MgO2Zn (space group Cmmm) / r2SCAN (remark: doubtful: it includes the strain energy of another functional's geometry) / energy of mixing from ZnO and MgO in the P42/mnm structure: -3.596 meV/atom